DFT results

Within r2SCAN, TiMn2Rh3 [P4/mmm] is found to have an E_form of -0.7 eV atom⁻¹.

Pb4(BO3)2(SO4) [P21/c] was studied in r2SCAN, where its E_form equals -1.8 eV atom⁻¹.